the aqueous oxidation of the Si-Sn bond of Si(OH)3-SnH3 (a cluster model of SiGeSn) by HO2⁻, 3 further explicit waters, etchant at 1 mol/L, multistep oxidation / ωB97M-V/SMD//B3LYP-D4 (remark: this method missed its lab check) / Gibbs free energy of the reactant complex relative to the separated reactants at 25 °C: -21.0 kJ/mol / first transition-state free energy referenced to the reactants at infinite separation (silicon–oxygen bond formation, 25 °C): 15.9 kJ/mol / Gibbs energy of the addition intermediate at 25 °C measured from the isolated reactants: -4.3 kJ/mol / ΔG(separated reactants → product complex) at 25 °C: -466.9 kJ/mol
the aqueous cleavage of the In-O bond of In(OH)2(H2O)-OIn(OH)2(H2O) (a cluster model of In2O3) by water, 3 further explicit waters, in pure water, hydrolysis / PBE0-D3(BJ)/SMD//B3LYP-D4 (remark: this method missed its lab check; includes the metal's uptake of water; the metal may hold too few waters; forms with a further bridge, which can be much lower, were left out) / Gibbs free energy of the reactant complex relative to the separated reactants at 25 °C: -34.3 kJ/mol / free energy barrier to In–O bond breaking measured from the isolated reactants at 25 °C: 0.0 kJ/mol / ΔG(separated reactants → product complex) at 25 °C: -6.0 kJ/mol
In-N bond breaking by acid hydrolysis (H3O⁺, aqueous) in the In(OH)2(H2O)-NHIn(OH)2(H2O) cluster model of InN, 3 more waters included explicitly, 1 mol dm⁻³ etchant, proceeds by hydrolysis / ωB97M-V/C-PCM//B3LYP-D4 (remark: this method missed its lab check; includes the metal's uptake of water; the metal may hold too few waters; forms with a further bridge, which can be much lower, were left out) / Gibbs free energy of the reactant complex relative to the separated reactants at 25 °C: -93.8 kJ/mol / Gibbs energy of the transition state relative to the separated reactants (In-N breaks and 2 H transfers, 25 °C): -9.3 kJ/mol / ΔG(separated reactants → product complex) at 25 °C: -73.4 kJ/mol
the aqueous cleavage of the Ge-H bond of GeH(GeH3)2-H (a cluster model of germanium) by HF2⁻, 4 further explicit waters, etchant at 1 mol/L, direct path with no adduct / r2SCAN-D4/SMD//B3LYP-D4 (remark: this method missed its lab check) / Gibbs free energy of the reactant complex relative to the separated reactants at 25 °C: 25.6 kJ/mol / free energy barrier measured from the isolated reactants at 25 °C for forming Ge–F and breaking Ge–H with H transfer: 123.3 kJ/mol / ΔG(separated reactants → product complex) at 25 °C: 22.2 kJ/mol
aqueous-phase scission of the silicon–oxygen bond in Si(OH)2F-OSi(OH)3 (a molecular model for SiO2) by the NH2O⁻ ion, explicit solvation by 3 further H2O, 1 mol dm⁻³ etchant, by an associative mechanism / ωB97M-V/SMD//B3LYP-D4 (remark: this method missed its lab check) / Gibbs free energy of the reactant complex relative to the separated reactants at 25 °C: -42.5 kJ/mol / activation free energy ΔG‡ from the isolated reactants to TS1 at 25 °C (H transfer with formation of the Si-O bond): -19.9 kJ/mol / Gibbs energy of the addition intermediate at 25 °C measured from the isolated reactants: -44.3 kJ/mol / free energy of the second transition state (Si–O bond breaking) relative to the isolated reactants at 25 °C: 11.0 kJ/mol / ΔG(separated reactants → product complex) at 25 °C: -23.7 kJ/mol
aqueous cleavage of the Ge-H bond of GeH(GeH3)2-H (a cluster model of germanium) by two HF, 3 more waters included explicitly, 1 mol dm⁻³ etchant with its components already associated, proceeds directly with no adduct / r2SCAN-D4/SMD//B3LYP-D4 (remark: this method missed its lab check) / Gibbs free energy of the reactant complex relative to the separated reactants at 25 °C: 29.8 kJ/mol / Gibbs energy of activation Δ‡G from separated reactants (germanium–fluorine bond formation, germanium–hydrogen bond cleavage and 4 hydrogen transfers, T = 25 °C): 125.3 kJ/mol / ΔG(separated reactants → product complex) at 25 °C: 25.6 kJ/mol
the aqueous cleavage of the Ge-Si bond of GeH2(OH)-SiH3 (a cluster model of SiGe) by HF2⁻, 3 further explicit waters, etchant at 1 mol/L, direct path with no adduct / ωB97M-V/C-PCM//B3LYP-D4 (remark: this method missed its lab check) / Gibbs free energy of the reactant complex relative to the separated reactants at 25 °C: 23.2 kJ/mol / free energy ΔG at 25 °C of the first activated complex, in which Ge-F forms as Ge-Si breaks, taking the separated reactants as zero: 144.5 kJ/mol / G_rel of the intermediate after bond scission and attachment of a new group to the center (25 °C, reference: separated reactants): 141.2 kJ/mol / free energy of the second transition state (2 hydrogen transfers) with respect to the isolated reactants at 25 °C: 144.6 kJ/mol / ΔG(separated reactants → product complex) at 25 °C: -15.5 kJ/mol
splitting of SiH3-OH at its Si-O bond by HF2⁻ dissolved in water, explicit solvation by 3 further H2O, 1 mol dm⁻³ etchant, by an associative mechanism / ωB97M-V/SMD//B3LYP-D4 (remark: this method missed its lab check) / Gibbs free energy of the reactant complex relative to the separated reactants at 25 °C: 16.9 kJ/mol / G(TS1) − ΣG(isolated reactants) at 25 °C (Si–F bond formation and 2 H transfers): 57.3 kJ/mol / ΔG of the first intermediate (adduct) vs. separated reactants at 25 °C: 27.7 kJ/mol / free energy of the second transition state (2 hydrogen transfers) with respect to the isolated reactants at 25 °C: 36.1 kJ/mol / ΔG of the second intermediate vs. separated reactants (adduct, 25 °C): 12.3 kJ/mol / ΔG(separated reactants → product complex) at 25 °C: -11.8 kJ/mol